| Compound | Method | Remark | Result |
|---|---|---|---|
| Se-site Ru in free-standing 2H-WSe2 single layer | HSE06 | a hybrid suits the metal reservoir poorly; not checked against measurements | formation energy when neutral (from hcp Ru and solid Se) 4.11 eV |
| Sb on Ga's site in free-standing monolayer GaS | HSE06 | a lower bound, as the guest's own compounds aren't counted; not checked against measurements | E_f(q = 0), Ga-rich, μ_Sb = μ(solid Sb) 2.92 eV; E_f(q = 0), S-rich, μ_Sb = μ(solid Sb) 1.38 eV |